Calculated properties

Ir$_2$HgGa [P4$_2$/mmc, no. 131]
functional: PET-OMAD-S (machine-learned potential)
transverse speed of sound in a polycrystal: 1.886 km/s
elastic Debye temperature: 254.9 K

CsHg [Pm$\bar{3}$m, no. 221]
functional: DFT-r2SCAN
transverse speed of sound in a polycrystal: 0.820 km/s
elastic Debye temperature: 75.85 K

MgAl$_2$Se$_4$ [Aem2, no. 39]
functional: MACE-MPA-0 (machine-learned potential)
transverse speed of sound in a polycrystal: 2.391 km/s
elastic Debye temperature: 266.8 K

Zn$_3$STe$_2$ [P1, no. 1]
functional: PET-OMat-S (machine-learned potential)
transverse speed of sound in a polycrystal: 2.160 km/s
elastic Debye temperature: 249.7 K

HgIn$_2$PbI$_3$Cl [P1, no. 1], P1 ordered phase, 40% dissimilar pairs
functional: MACE-MPA-0 (machine-learned potential)
transverse speed of sound in a polycrystal: 0.936 km/s
elastic Debye temperature: 90.24 K

Sc$_3$Ti$_3$FeBiSb [P$\bar{6}$2c, no. 190]
functional: SevenNet-0 (machine-learned potential)
transverse speed of sound in a polycrystal: 2.043 km/s
elastic Debye temperature: 250.9 K

USbTe [I4/mmm, no. 139]
functional: DFT-PBEsol
transverse speed of sound in a polycrystal: 1.958 km/s
elastic Debye temperature: 217.8 K

TaW$_6$Co [P4/mmm, no. 123]
functional: DFT-PBEsol
transverse speed of sound in a polycrystal: 2.520 km/s
elastic Debye temperature: 338.3 K

SrNbNO$_2$ [P4mm, no. 99]
functional: DFT-r2SCAN
transverse speed of sound in a polycrystal: 3.175 km/s
elastic Debye temperature: 435.9 K

BeSnPSb [Cc, no. 9]
functional: DFT-r2SCAN
transverse speed of sound in a polycrystal: 2.975 km/s
elastic Debye temperature: 341.4 K

MgLi$_2$SiS$_4$ [I$\bar{4}$2m, no. 121]
functional: DFT-PBEsol
transverse speed of sound in a polycrystal: 3.011 km/s
elastic Debye temperature: 371.7 K

TaW2Mo5 [P4/mmm]
functional: EAM (force field)
transverse speed of sound in a polycrystal: 3.024 km/s
elastic Debye temperature: 399.5 K